Computed values

- YScAlN3 (space group No. 156), [1-100] axis strained uniaxially by -1.6%: r2SCAN meta-GGA minimum optical phonon frequency ω_min at the Γ point (imaginary modes negative) 143.2 cm^-1, average lattice thermal conductivity at 300 K 7.016 W/mK, lattice thermal conductivity perpendicular to the c axis at 300 K 7.158 W/mK, lattice thermal conductivity parallel to c (300 K) 6.730 W/mK, average lattice thermal conductivity of the isotopically pure crystal at 300 K 7.016 W/mK
- ordered In0.5Ga0.5Se (space group No. 156): PET-OMat-S+D3(BJ) (machine-learned potential) minimum optical phonon frequency ω_min at the Γ point (imaginary modes negative) 20.43 cm^-1
- In3GaSbAs3 (space group No. 38), biaxially strained by +1.2% in the (100) plane: r2SCAN meta-GGA minimum optical phonon frequency ω_min at the Γ point (imaginary modes negative) 44.48 cm^-1
- Cs4Na2Li2TeSe3 (space group Fmm2), at 4.5 GPa: GGA-PBEsol minimum optical phonon frequency ω_min at the Γ point (imaginary modes negative) 50.67 cm^-1
- CsRbTe (space group No. 129): PBEsol+D3(BJ)-ATM minimum optical phonon frequency ω_min at the Γ point (imaginary modes negative) 40.03 cm^-1, average high-frequency dielectric constant 3.673, direction-averaged n(0) 1.916, double refraction (ne − no) 0.004
- ZrIrP (space group F-43m): r2SCAN meta-GGA minimum optical phonon frequency ω_min at the Γ point (imaginary modes negative) 197.0 cm^-1, average lattice thermal conductivity at 300 K 8.762 W/mK, average lattice thermal conductivity of the isotopically pure crystal at 300 K 8.866 W/mK
- Ag2PbBr4 (space group No. 12): HSE06 hybrid DFT minimum optical phonon frequency ω_min at the Γ point (imaginary modes negative) 22.10 cm^-1
- Cu7Si (space group No. 225): PET-OMAD-S (machine-learned potential) minimum optical phonon frequency ω_min at the Γ point (imaginary modes negative) 90.39 cm^-1
- C11b Ti2Pd: GGA-PBEsol minimum optical phonon frequency ω_min at the Γ point (imaginary modes negative) 157.0 cm^-1, basal-plane resistivity due to electron-phonon scattering at 300 K 13.73 micro-ohm cm, c-axis resistivity due to electron-phonon scattering at 300 K 17.86 micro-ohm cm, electron-phonon coupling strength λ 0.283, 300 K electron mean free path 8.054 nm
- Li3CeBi2 (space group No. 164), biaxially strained by -1.5% in the (10-10) plane: r2SCAN meta-GGA minimum optical phonon frequency ω_min at the Γ point (imaginary modes negative) 65.08 cm^-1
- Pd2Tl3 (space group P-3m1): GGA-PBEsol minimum optical phonon frequency ω_min at the Γ point (imaginary modes negative) 62.17 cm^-1
- MgIr2Sn2 (space group No. 164): MACE-MPA-0 (machine-learned potential) minimum optical phonon frequency ω_min at the Γ point (imaginary modes negative) 72.48 cm^-1